Calculated properties

Within r²SCAN+U, orthorhombic neodymium cobalt oxide is found to have an electron effective mass along the c axis of 0.96 m0, an effective electron mass in the b direction of 1.0 m0 and an electron effective mass me* along the a direction of 1.0 m0.